DFT results

crystal	system	functional	remark	log10 of the net rate per site in s⁻¹ at 150 °C, ignoring competing reactions	log10 of the net rate per site in s⁻¹ at 250 °C, ignoring competing reactions	log10 of the net rate per site in s⁻¹ at 350 °C, ignoring competing reactions
a-SiO<sub>2</sub> (4.1 OH/nm²)	reaction O-H* + HfCp2Cl2 → O-Hf(C5H5)2Cl* + HCl (HfCp2Cl2 = dichlorobis(cyclopentadienyl)hafnium) at a full inhibitor layer of acetic acid (bound by AcOH + OH* → C2H3O2* + H2O; 3.4 per nm²), 1.45 nm² cell, gas at 10 Pa	transition-state theory on optB88-vdW//r2SCAN+rVV10	not checked against measurements; a spectator ligand has slipped on or left its metal; an unconfirmed saddle; one patch of a glass that a learned potential made; the slab has a lower form; with estimated vibrations	-21.5	-18.0	-15.6